Task: estimate the DD-PBE0 on HSE06 geometries result for a Cl interstitial neighboring Se at a substitutional site in diamond cubic elemental silicon [Fd-3m, No. 227] (charge 0, spin 1/2, about Cs symmetry, nucleus: Si with 1 Cl at 2.06 Å and 3 Si at 2.32 to 2.33 Å, 4.76 Å from the atom with the most spin) (remark: probably depends on the cell's size; sensitive to the k-mesh).
Answer: Voronoi spin population of the atom 0.016 electrons

Q: What does transition-state theory with Eckart tunneling on PW6B95-D3(BJ)//ωB97X-D3(BJ) give for the gas-phase reaction MoH2Cp2 + SiCl(OSiH3)3 → MoH2CpCl + Si(OSiH3)3(cyclo[CHCHCHCHCH]) (second reactant: a molecular model of a chloride; surface modeled: silica) (remark: not checked against measurements)?
A: The log10 of the high-pressure-limit rate constant (cm³ molecule⁻¹ s⁻¹) at 100 °C is -42.9, the log10 of the high-pressure-limit rate constant (cm³ molecule⁻¹ s⁻¹) at 200 °C is -37.5, the log10 of the high-pressure-limit rate constant (cm³ molecule⁻¹ s⁻¹) at 300 °C is -33.9 and the log10 of the high-pressure-limit rate constant (cm³ molecule⁻¹ s⁻¹) at 400 °C is -31.4.

Q: What does PBEsol on rescaled r2SCAN geometries give for an unsupported 1.18-nm-thick nanosheet with (111) faces, made of molybdenum (Mo) [Im-3m, No. 229] (13-atomic-layer slab, ordered Cl adsorption on the top side at a coverage of 5.8 × 10¹⁴ atoms/cm², conduction along [10-1] at 300 K) (remark: not checked against measurements)?
A: The ballistic Landauer conductance per width is 6.84 G₀/nm, the specific ballistic conductance G_b/A is 0.451 ×10¹⁵ S/m², the ballistic conductance per unit area relative to bulk is 0.365, the fraction of bulk conductivity at the same constant scattering time is 0.117 and the fraction of the adsorbate-free film's ballistic conductance along the same lattice direction is 0.886.

Q: What does RPBE//rev-vdW-DF2 give for the reaction Ir(acac)3* → Ir(acac)2* + acac* on Ir(111) precovered with 3.7 NH per nm² (1.61 nm² cell, acac: acetylacetonate) (remark: the layer has a lower arrangement that the search missed; the search may have missed a lower arrangement of the layer; the reactant is unbound in this method, so this means little)?
A: The activation energy from the adsorbed reactant is 1.86 eV.

Q: What does HSE give for Re on Zr's site in HfZrO4 [P-1] (an ordered alloy) (remark: spin-orbit coupling matters here, and is left out; less sure for a partly filled d or f shell; a charge may not be stable; the host's gap may be too narrow)?
A: The acceptor level (0/1-) above E_v is 4.75 eV, the acceptor level (0/1-) below E_c is 0.70 eV, the double acceptor level (1-/2-) above E_v is 4.87 eV and the double acceptor level (1-/2-) below E_c is 0.58 eV.

Q: What does harmonic transition-state theory on r2SCAN+rVV10//rev-vdW-DF2 give for AlCl2F* → AlClF* + Cl* on the Al-terminated Ni2Al3(10-11) surface (remark: the same calculation in rev-vdW-DF2 missed its lab check on barriers)?
A: The log10 of the forward rate constant in s⁻¹ at 200 °C is 7.7, the log10 of the forward rate constant in s⁻¹ at 300 °C is 8.6, the log10 of the forward rate constant in s⁻¹ at 400 °C is 9.3, the 300 °C reverse rate constant per site at unit coverages, log10(k/s⁻¹) is 9.9 and the reactive sticking coefficient at 300 °C (log10) is 0.0.

Task: estimate the r2SCAN+rVV10 result for ZrCp(NMe2)3 adsorbed on a free monolayer of WS2 (molecularly adsorbed at 0.72 per nm²).
Answer: net QTAIM charge of the adsorbate 0.02 e and ΔE_vac on adsorption -0.17 eV

Q: What does r2SCAN+rVV10 give for a polar o-phase (Pca21) HfO2 (010) film with 6 layers of metal ions and vacuum on both sides (Ps ∥ c, clean 2×1 surface supercell, 2 Al_Hf and 1 V_O per 53 Å² cell, placed in the central layers) (remark: not checked against measurements; the doped film is only metastable)?
A: The solution energy relative to corundum and monoclinic HfO2 is 0.705 eV per Al.